* B2 thallium(I) chloride: an optimally tuned hybrid (PBE-based, with a spin-orbit correction) calculated difference between the minimum direct gap and the fundamental gap with the optimally tuned hybrid functional 0.34 eV
* Rb<sub>2</sub>GeIBr<sub>3</sub> in Cm, no. 8: r2SCAN optical dielectric constant 4.70
* HfSeCl2 in Immm: r2SCAN+D4 net magnetic moment μ 0.0 μB per atom
* Ba4HfSn3O12 in Im-3m: r2SCAN average electron effective mass 0.32 m0